Calculated properties

Task: estimate the r²SCAN+U result for ZnMnSiO5 (space group #2).
Answer: relative change in magnetic moment per unit volumetric strain, (dM/M)/(dV/V) 0.30 and K 115 GPa

Q: What does r²SCAN+rVV10 give for Cs2BaThSe4 (space group P2/m)?
A: The computed min. direct gap (incl. SOC) is 2.11 eV.